First-principles data

monoclinic HfO2 in P21/c, Al on Hf's site next to interstitial Cu, in its lowest form at each charge
functional: r2SCAN
remark: not checked against measurements
(0/+1) donor level above the valence band: 2.11 eV
pressure coefficient of the (+1/0) transition level relative to the valence band maximum: 3 meV/GPa
pressure coefficient of the (+1/0) transition level relative to the conduction band, as depth below the CBM: 2 meV/GPa

α-cristobalite SiO2(101) with a single-silanol surface concentration of 4.9 × 10¹⁴ cm⁻², reaction O-SiH2(SiH3)* + NH3 → O-SiH2(NH2)* + SiH4 (co-reactant's ligand exchange; following O-H* + Si3H8 → O-SiH2(SiH3)* + SiH4; the grafted Si is bonded to one O of the surface), cell area 1.63 nm²
functional: transition-state theory on rev-vdW-DF2//r2SCAN+rVV10
remark: r2SCAN+rVV10 missed its lab check on barriers; a higher saddle may lie on the way
log10 of the reaction rate per free site (s⁻¹) from the gas phase at 1 Torr and 100 °C: -10.6
log10 of the reaction rate per free site (s⁻¹) from the gas phase at 1 Torr and 200 °C: -7.9
log10 of the reaction rate per free site (s⁻¹) from the gas phase at 1 Torr and 300 °C: -6.2
log10 of the reaction rate per free site (s⁻¹) from the gas phase at 1 Torr and 400 °C: -5.0
log10(k/s⁻¹) from the adsorbed state at 100 °C: -9.8
log10(k/s⁻¹) from the adsorbed state at 200 °C: -5.3